Simulation summary

At the MACE-MPA-0 (machine-learned potential) level, RhCu2In (I-4m2) (remark: without LO-TO splitting) shows a highest phonon wavenumber at q = 0 (without LO–TO splitting) of 196 1/cm.
According to EAM (force field), Ta3W4Mo (P4/mmm) has an average volume per atom of 16.5 Å³/atom.